First-principles data

With DD-PBE0 on HSE06 geometries, we obtain for a defect pair of As on the Si site and a C monovacancy (As_Si–V_C) in 4H-SiC (4H polytype, charge +2, spin 1/2, on the hexagonal site of C and the hexagonal site of Si, about C3v symmetry, nucleus: Si with 4 C at 1.87 to 1.90 Å, 3.15 Å from the atom with the most spin, mean of 3 alike) a net spin on the atom (in its Voronoi cell) of 0.012 electrons.

Calculations on Cl on the As site (Cl_As) in zinc-blende GaAs (charge +1, spin 1/2, about C3v symmetry, nucleus: Ga with 4 As at 2.45 Å, 4.0 Å from the atom with the most spin, mean of 3 alike) with PBEsol on HSE06 geometries (remark: this charge is never the stable one) yield a net spin on the atom (in its Voronoi cell) of 0.025 electrons.

With DD-PBE0 on HSE06 geometries, we obtain for Mn on the Si site (Mn_Si) in β-Si3N4 (P63/m, no. 176) (charge 0, spin 3/2, about Cs symmetry, nucleus: Si with 4 N at 1.72 to 1.74 Å, 3.07 Å from the atom with the most spin) a net spin on the atom (in its Voronoi cell) of 0.009 electrons.

Calculations on a lattice vacancy (V_Si) in c-Si (charge +1, spin 1/2, about D2d symmetry, nucleus: Si with 3 Si at 2.34 to 2.40 Å, with the most spin, mean of 4 alike) with hybrid DFT (HSE06) (remark: the ground state is unsure; may not be the lowest state of this charge; not fully relaxed; not the lowest state that a search found) yield a net spin on the atom (in its Voronoi cell) of 0.160 electrons, a net s spin on the atom (in its PAW sphere) of 0.013 electrons, a net p spin on the atom (in its PAW sphere) of 0.051 electrons and a net d spin on the atom (in its PAW sphere) of 0.001 electrons.

Calculations on B on Hf's site in monoclinic HfO2 (P21/c) (charge 0, spin 1/2, about C1 symmetry, nucleus: Hf with 7 O at 2.03 to 2.20 Å, 2.18 Å from the atom with the most spin) with r2SCAN on HSE06 geometries yield a net spin on the atom (in its Voronoi cell) of -0.013 electrons.

Calculations on a defect pair of B on the Si site and F on the O site (B_Si–F_O) in α-quartz SiO2 (charge -1, spin 1/2, about C1 symmetry, nucleus: Si with 3 O at 1.65 Å, with the most spin) with DD-PBE0 on HSE06 geometries (remark: this charge is never the stable one) yield a net spin on the atom (in its Voronoi cell) of 0.644 electrons.

Calculations on Ti on the Hf site (Ti_Hf) in ordered Hf0.5Zr0.5O2 (Pc, no. 7) (polar orthorhombic phase, Hf and Zr in alternate (001) planes, charge +1, spin 1/2, about C1 symmetry, nucleus: Zr with 7 O at 2.03 to 2.29 Å, 2.29 Å from the atom with the most spin) with PBEsol on HSE06 geometries (remark: a lower, rearranged state exists) yield a net spin on the atom (in its Voronoi cell) of -0.004 electrons.